The point defect C_N (site 1 of 2) in Li4H3ZnN3 [Imm2, #44] (dopant: C, 8.33%) was studied in revPBE, where its net spin magnetisation per cell equals 1 μ_B and its max. atomic spin moment m_s equals 0.213 μ_B.

Within DFT-PBEsol, the neutral point defect V_Si in diamond cubic Si (32-atom simulation cell) (remark: doubtful: the moment doesn't fit the electron count, so bands are partly filled on this k-mesh) is found to have a net spin magnetisation per cell of 0.666 μ_B and a max. atomic spin moment m_s of 0.038 μ_B.

Within WC, the neutral point defect S_Li in LiAlS2 [P3m1, #156] (36-atom simulation cell) (remark: doubtful: the moment doesn't fit the electron count, so bands are partly filled on this k-mesh) is found to have a net spin magnetisation per cell of 0.740 μ_B and a max. atomic spin moment m_s of 0.059 μ_B.

Ga substituting for Ge (site 2 of 3) in SnGe3Si2N8 [Pm] (1 in 6) was studied in DFT-PBE (remark: doubtful: the moment doesn't fit the electron count, so bands are partly filled on this k-mesh), where its net spin magnetisation per cell equals 0.665 μ_B and its max. atomic spin moment m_s equals 0.139 μ_B.

Fe substituting for Zn (site 1 of 3) in Zn3TeO6 [R3] (16.7% Fe) was studied in RPBE (remark: doubtful: the moment doesn't fit the electron count, so bands are partly filled on this k-mesh), where its net spin magnetisation per cell equals 4.17 μ_B and its max. atomic spin moment m_s equals 3.711 μ_B.

Within DFT-r2SCAN, the neutral point defect V_Zn (site 3 of 5) in CdZn5S3Se3 [P3m1, #156] (36-atom simulation cell) (remark: doubtful: the moment doesn't fit the electron count, so bands are partly filled on this k-mesh) is found to have a net spin magnetisation per cell of 1.445 μ_B and a max. atomic spin moment m_s of 0.188 μ_B.

The point defect Cl_Se (next to 3 Hf) in HfSnSe4 [P-3m1, #164] (1-in-16 replacement) was studied in DFT-PBE (remark: doubtful), where its net spin magnetisation per cell equals 0.316 μ_B and its max. atomic spin moment m_s equals 0.047 μ_B.

Within r²SCAN+D3(BJ), the point defect Ga_Hg in KHgAs [P63/mmc, #194] (1-in-8 replacement) (remark: doubtful: the moment doesn't fit the electron count, so bands are partly filled on this k-mesh) is found to have a net spin magnetisation per cell of 0.556 μ_B and a max. atomic spin moment m_s of 0.051 μ_B.